| Crystal | Space group | Case | Functional | Remark | Highest zone-center phonon [cm-1] |
|---|---|---|---|---|---|
| Gd2Cu2AlGa5 | Amm2 | - | PET-OMat-S (machine-learned potential) | without LO-TO splitting | 348 |
| AsCl3 | R-3 | at 4 GPa | PET-MAD-S 1.6+D3(BJ) (machine-learned potential) | without LO-TO splitting | 387 |
| PtSrTeO6 | P312 | - | DFT (PBEsol) | without LO-TO splitting | 659 |
| Li2PbCrO4 | I-42m | - | SevenNet-l3i5 (machine-learned potential) | without LO-TO splitting | 654 |
| AuPd4In | Cmmm | - | HSE06 hybrid DFT | doubtful: it relaxed to a cell whose proportions differ from the given one's by over 8%; without LO-TO splitting | 187 |
| AlInRh2Fe2Ti2 | P-4m2 | - | HSE06 hybrid DFT | without LO-TO splitting | 379 |
| Nb3Cr2Mo4 | P-3m1 | - | MACE-MPA-0 (machine-learned potential) | without LO-TO splitting | 260 |
| Mo2Ti | P63/mmc | - | HSE06 hybrid DFT | without LO-TO splitting | 350 |